[PBEsol+D3(BJ)] AgHg2BSe4 (I-4), Au substituting for Ag, 1 in 4 (remark: doubtful: it includes the strain energy of another functional's geometry): substitution energy = 0.66 eV
[r2SCAN+rVV10] La4MnOS6 (P63mc), nitrogen on the oxygen site (NO), 1/4 substitution (remark: not the ground state): substitution energy = 5.04 eV
[MS1] TiNbWCo9 (Amm2), iridium on the cobalt site (IrCo) (next to 8 Co, 2 Nb and 2 W), 1/18 substitution (remark: doubtful: it includes the strain energy of another functional's geometry): substitution energy = -0.42 eV
[DFT (PBEsol)] Nb2In (I4/mmm), tantalum on the niobium site (TaNb), 1/18 substitution: substitution energy = 0.14 eV
[r2SCAN+rVV10] Cd3SSeTe (P63mc), O substituting for S, 1 in 6 (remark: doubtful: it includes the strain energy of another functional's geometry): substitution energy = 0.04 eV
[r2SCAN meta-GGA] Mo3VS3Se5 (P3m1), Al substituting for Mo (site 1 of 3), 1 in 9 (remark: doubtful: it includes the strain energy of another functional's geometry): substitution energy = 2.75 eV
[MS-PBEl] BaSi2 (barium disilicide) (P4332), nitrogen on the silicon site (NSi), 1/32 substitution (remark: doubtful: it includes the strain energy of another functional's geometry): substitution energy = 1.90 eV
[r2SCAN+D3(BJ)] Sc5Pd4Si6 (C2/m), Mg substituting for Sc (12-fold site), 1 in 10: substitution energy = 1.83 eV
[HSE06 hybrid DFT] Al5Sb3Te3 (Pm), P substituting for Te (2-fold site), 1 in 9 (remark: doubtful: it includes the strain energy of another functional's geometry): substitution energy = 1.40 eV
[DFT-LDA] BaCaGeS4 (P21/m), nitrogen on the sulfur site (NS) (site 1 of 3), 1/16 substitution (remark: doubtful: it includes the strain energy of another functional's geometry): substitution energy = 3.27 eV
[DFT (PBEsol)] ZrCo4Au (F-43m), aluminum on the cobalt site (AlCo), 1/16 substitution: substitution energy = -0.90 eV
[r2SCAN+SOC] ScRhIn5 (P4/mmm), yttrium on the scandium site (YSc), 1/4 substitution: substitution energy = -0.53 eV